Simulation summary

compound; symmetry; theory; density of electronic states at ε_F [per eV per atom]
Ca₂MgGa₃Al₄; P4̄m2; r2SCAN; 0.22
HfNbCu; P4/nmm; r2SCAN; 0.77
Y₅HfAs₆; C2/m; r2SCAN; 0.17
La₆IrSe₅; C2/m; r2SCAN+rVV10; 0.57
C₂₀H₂₈AuS₆; P1̄; r2SCAN+rVV10; 0.062
Bi-IV; -; r2SCAN+rVV10; 0.45
HfCuSi2; P4/nmm; r2SCAN; 0.34
Ca₂Ni₃Ge; R3̄m; r2SCAN; 0.56
V₂FeNiIr₂Al₂; P4̄m2; r2SCAN; 0.68
Ag12Ga3Sn; P4/mmm; r2SCAN; 0.32
ordered Hf₀.₅Zr₄.₅Zn; P4/mmm; r2SCAN; 0.97
NiCuAuZn; Pmmm; r2SCAN; 0.25